Calculated properties

Calculations on GdKS2 (#166) with DFT (LDA) yield a maximum spin magnetic moment on a single atom of 7.085 Bohr magnetons.
With SevenNet-l3i5 (machine-learned potential), we obtain for PbMo3O8 (#71) a compression modulus of 109 GPa.
With HSE03, we obtain for NbZr5B5 (#12) a computed band gap of 0.00 eV.
With DFT-PBEsol, we obtain for the BiFr3 (110) surface (#225) (thickness t = 9.9 Å) (remark: doubtful) a density of states within about 0.2 eV of the Fermi energy of 0.659 states/eV per atom.
Calculations on Zn incorporated on the Co sublattice in L12-ordered Pt3Co (sublattice concentration 1/8) with DFT-PBEsol yield a density of states within about 0.4 eV of the Fermi energy of 1.250 states/eV per atom, a spin polarization around the Fermi energy of -41.26 % and a maximum spin magnetic moment on a single atom of 1.964 Bohr magnetons.
Calculations on ZrAgAl (I4mm) with PET-OMAD-S (machine-learned potential) yield a C44 of 75.17 GPa, a VRH Poisson's ratio of 0.308, a longitudinal wave velocity of the polycrystalline aggregate of 4.902 km s⁻¹, a shear sound speed (polycrystalline) of 2.581 km s⁻¹ and a θ_D from the mean sound velocity of 329.4 K.
With DFT-r2SCAN, we obtain for a neutral Ga monovacancy (site 2 of 3) in Ga4AgIr3La2 (#115) (30 atoms per supercell) a mean radial displacement of the defect's first coordination shell (positive outward) of -0.050 angstrom and a greatest distance moved by any host atom of 0.119 angstrom.
With HSE12s+SOC, we obtain for the MoCaBa2O6 (010) surface (#12) (thickness t = 8.8 Å) a computed band gap of 3.39 eV.
With DFT (LDA), we obtain for Co4Fe (#87) a net spin moment of 1.88 μB per atom. Experiment gives Fe0.2Co0.8 (alloy) a saturation moment per atom of 1.95 μB.
With DFT-PBEsol, we obtain for a neutral Al monovacancy (site 4 of 4) in Al4In2P5Sb (#156) (36 atoms per supercell) (remark: doubtful: the moment doesn't fit the electron count, so bands are partly filled on this k-mesh) a net μ_spin per cell of 1.203 Bohr magnetons and a maximum spin magnetic moment on a single atom of 0.141 Bohr magnetons.
Calculations on AgNaC2 (#123) with DFT-HSE06 yield a V/N of 19.1 Å³/atom.
With DFT-PBEsol, we obtain for a neutral Sb monovacancy in Au3InSbBi (#11) (24-atom cell, chemical potentials of the pure elements) a formation energy E_f of 0.80 eV.
Calculations on Ag incorporated on the Zr sublattice in ZrS (#129) (sublattice concentration 1/16) with PET-OMAD-S (machine-learned potential) yield a substitutional energy of 2.58 eV.
With DFT-PBEsol, we obtain for Pb incorporated on the Ti sublattice in CoTi (#221) (sublattice concentration 1/16) (remark: doubtful) a net μ_spin per cell of 11.48 Bohr magnetons.
With DFT-r2SCAN, we obtain for VCsCl6 (#12) (remark: doubtful) a hole effective mass m_h* harmonically averaged over directions of 2.041 mₑ.
With DFT-PBEsol, we obtain for a neutral Ag-on-Ge antisite in Ag2GeTe3 (Cm) (30-atom cell, from the pure elements) a formation energy E_f of 0.60 eV.